First-principles data

Hf6C5N (C2/m), (010) surface, ending in Hf2CN over Hf2C2 and, on the other side, ending in Hf2C2 over Hf2C2 by r2SCAN => mean surface energy 3.68 J/m², mean tensile surface stress averaged over directions 1.1 N/m
ZrAgAl (P-6m2), (0001) surface, ending in Zr over AgAl and, on the other side, ending in AgAl over Zr by r2SCAN => mean surface energy 1.73 J/m², mean tensile surface stress averaged over directions 0.3 N/m
BaV8O16 (P-1), (001) surface, ending in 2 O over 2 O and 2 V and, on the other side, ending in 2 O over 2 V by r2SCAN => mean surface energy 0.99 J/m², mean tensile surface stress averaged over directions -0.6 N/m
YNi4Si (Cmmm), (010) surface plane, Ni termination above 2 Ni and, on the other side, YSi termination above Ni by r2SCAN => mean surface energy 2.02 J/m², mean tensile surface stress averaged over directions 1.4 N/m
LaGeBO5 stillwellite (P31), (10-10) surface plane, O termination above O, LaGe and O by r2SCAN => mean surface energy 0.97 J/m², filled surface states above valence top 0.59 eV, mean tensile surface stress averaged over directions 2.0 N/m
MgMo2Si2 (P4/mbm), (100) surface plane, Mg termination above Si and, on the other side, Si termination above Mo by r2SCAN => mean surface energy 2.20 J/m², mean tensile surface stress averaged over directions 2.6 N/m
NdNi4Si (Cmmm), (001) surface plane, Ni2Si termination above NdNi2 and, on the other side, NdNi2 termination above Ni2Si by r2SCAN => mean surface energy 2.03 J/m², mean tensile surface stress averaged over directions 2.2 N/m
Sc3Mg4Al (Immm), (011) surface plane, Mg termination above Sc and Mg and, on the other side, Mg termination above Sc and Al by r2SCAN => mean surface energy 1.07 J/m², mean tensile surface stress averaged over directions 1.1 N/m
cristobalite-like GeSe2 (I-42d), (112) surface plane, 1.5 Se (out of 2 Se) termination above Ge and, on the other side, 0.5 Se (out of 2 Se) termination above Ge by r2SCAN+rVV10 => mean surface energy 0.56 J/m², filled surface states above valence top 0.23 eV, empty surface states below conduction bottom 0.21 eV, mean tensile surface stress averaged over directions 0.0 N/m
Cu3Al (P4/mmm), (100) surface plane, CuAl termination above 2 Cu and, on the other side, 2 Cu termination above CuAl by r2SCAN => mean surface energy 1.77 J/m², mean tensile surface stress averaged over directions 1.4 N/m
CaMoO4 (C2/m), (001) surface plane, O termination above Mo and, on the other side, 2 O termination above Ca by r2SCAN => mean surface energy 0.38 J/m², filled surface states above valence top 0.37 eV, mean tensile surface stress averaged over directions 0.5 N/m
Sc2VO4(AsO4) (I-4m2), (110) surface plane, 2 O termination above ScAs and, on the other side, 2 O termination above ScV by r2SCAN => mean surface energy 0.92 J/m², filled surface states above valence top 0.24 eV, mean tensile surface stress averaged over directions 2.4 N/m
Ba3CaRuO6 (R-3c), (10-11) surface plane, O termination above BaCa and, on the other side, Ba termination above O by r2SCAN => mean surface energy 1.01 J/m², mean tensile surface stress averaged over directions 0.6 N/m
LaPdO3 (Pnma), (010) surface plane, a half layer of O termination above Pd and, on the other side, a half layer of O termination above LaO by r2SCAN => mean surface energy 1.48 J/m², mean tensile surface stress averaged over directions 1.4 N/m
Ba4NiRhZn2 (P-6m2), (0001) surface, ending in Ba over NiZn and, on the other side, ending in Ba over RhZn by r2SCAN+rVV10 => mean surface energy 0.28 J/m², cleavage energy 35.2 meV/Å², mean tensile surface stress averaged over directions -0.1 N/m
Sr8N4S (F-43m), (311) surface plane, a half layer of Sr termination above N, 2 Sr, Sr and Sr and, on the other side, a half layer of Sr termination above Sr and Sr by r2SCAN+rVV10 => mean surface energy 0.61 J/m², mean tensile surface stress averaged over directions 1.0 N/m
Ti4InGaN2 (P-6m2), (10-11) surface plane, Ti termination above N and, on the other side, Ga termination above Ti and N by r2SCAN => mean surface energy 1.80 J/m², mean tensile surface stress averaged over directions 2.0 N/m
Hf2InN (P63/mmc), (10-11) surface plane, N termination above In and, on the other side, In termination above Hf by r2SCAN => mean surface energy 1.61 J/m², mean tensile surface stress averaged over directions 1.2 N/m
MgSi23 (Pm-3n), (100) surface, ending in Mg (out of MgSi6) over 2 Si and, on the other side, ending in 6 Si (out of MgSi6) over 2 Si by r2SCAN => mean surface energy 1.16 J/m², mean tensile surface stress averaged over directions -0.6 N/m
Al2GeTe (I-42d), (101) surface, ending in half a plane of Te over Al by r2SCAN+rVV10 => mean surface energy 0.95 J/m², mean tensile surface stress averaged over directions 0.4 N/m
Sr4Hf3SnO12 (P-1), (010) surface plane, 2 O termination above SrO and, on the other side, 2 O termination above Sr2HfSnO2 by r2SCAN => mean surface energy 1.47 J/m², filled surface states above valence top 0.54 eV, empty surface states below conduction bottom 1.25 eV, mean tensile surface stress averaged over directions 0.9 N/m
Tb2Rh3Sn5 (Cmc21), (010) surface plane, Sn termination above Rh and Sn and, on the other side, Tb termination above Sn by r2SCAN => mean surface energy 1.04 J/m², mean tensile surface stress averaged over directions 0.8 N/m
SrCa(CO3)2 (Pmc21), (010) surface plane, O termination above 2 O and, on the other side, O termination above C by r2SCAN => mean surface energy 0.62 J/m², filled surface states above valence top 0.61 eV, empty surface states below conduction bottom 0.24 eV, mean tensile surface stress averaged over directions 1.1 N/m
La2PdCu (Amm2), (011) surface plane, a half layer of La termination above La and Pd and, on the other side, a half layer of La termination above Cu by r2SCAN => mean surface energy 1.05 J/m², mean tensile surface stress averaged over directions 1.1 N/m